According to r2SCAN + spin-orbit coupling + Boltzmann transport with a constant mean free path, Ti2Ni-type Mg2Pd (crystal structure from r2SCAN) (remark: the same calculation in r2SCAN missed its lab check) has a Hall carrier density at 295 K from the absolute value of the average Hall coefficient of 18.3 ×10²² cm⁻³ and a ratio of Hall mobility to mean free path (in nm) at 295 K of 0.203 cm²/(V s).